Calculated properties

| compound | case | functional | remark | core-level Ga 2p binding-energy shift (relative to its element's mean in the defect-free film) [eV] |
|---|---|---|---|---|
| a-Ga-Zn-O (cation ratio Ga:Zn = 5:1) | Ga atom (with a share of the trapped electrons; neighbours O at 1.85, 1.90 and 1.94 Å; nearest metal Ga at 2.41 Å; 1.57 Å from the defect) at an O vacancy (charge 0; the missing O was bonded to 2 Ga and 1 Zn; nearest metals Ga at 1.4 Å, Ga at 1.6 Å, Zn at 2.3 Å, Ga at 2.8 Å and Ga at 3.2 Å) | HSE06 ΔSCF on r²SCAN geometries | not checked against measurements; a learned potential made the glass | -0.45 |